Crystal; Symmetry; Case; Theory; Remark; E_vac − E_VBM [eV]
PtAcI; -; Br atom occupying an I lattice site (Br_{I}) in a sheet, 25% Br; revTPSS; doubtful; 4.63
monoclinic ZnLiNaSe2; C2/m; (1 1 0) slab, 11.4 Å film; HISS; -; 6.02
monoclinic ZnCd3S3Se; Cm; (0 1 0) slab, 10.2 Å film; DFT (r2SCAN); -; 6.20
tetragonal ordered In0.6Ga0.4P; I-4m2; (1 0 0) slab, 8.0 Å film; hybrid DFT (HSE06); -; 5.63
monoclinic Tl2CaI4; C2/m; (1 0 0) slab, 19.6 Å film; hybrid DFT (HSE06); doubtful: the cells may differ in a second way, such as a distortion that only some of them made, so their differences needn't come from the stated change; 6.35
SnSi3; Imm2; (010) surface, 19.8 Å film, hydrogen-capped; N12-SX; -; 4.53
rhombohedral Zn5S2SeTe2; R3m; (11-20) slab, 6.0 Å film; hybrid DFT (HSE06); -; 6.15
HgSe; -; neutral Hg vacancy in a sheet, 32-atom cell; r2SCAN+rVV10; -; 5.57
Al3B2As5; I-4m2; (100) surface, 3.7 Å film; hybrid DFT (HSE06); -; 5.60
monoclinic RuPS; P21/c; (1 0 0) slab, 5.3 Å film; rev-vdW-DF2; -; 5.18
BiSbSe3; -; free-standing 2D crystal; HSE06@PBE; -; 5.95
orthorhombic Si2CSn; Fmm2; (1 0 0) slab, 9.2 Å film; DFT (r2SCAN); -; 5.02